We ran DFT (PBEsol) on substitutional titanium on the yttrium site in cubic Sc6Y2O (#225) (1 in every 8 substituted) and found that its DOS within ~0.4 eV of E_F is 1.407 states/eV per atom.

We ran SCAN on a neutral hafnium antisite on the aluminum site in rhombohedral Al3IrHf2 (#166) (24-atom supercell) and found that its DOS within ~0.4 eV of E_F is 0.670 states/eV per atom.

We ran hybrid DFT (HSE06) on a neutral niobium monovacancy (site 4 of 6) in orthorhombic Au3Nb13 (#47) (32-atom supercell) and found that its DOS within ~0.4 eV of E_F is 0.805 states/eV per atom.

We ran BLYP on a neutral Ba interstitial in BaScV2O8 (P-3m1) (36-atom cell) and found that its DOS within ~0.4 eV of E_F is 0.531 states/eV per atom, its degree of spin polarisation around E_F is -8.18 %, its total magnetization of the cell is 0.640 μB and its largest atomic spin magnetic moment is 0.077 μB.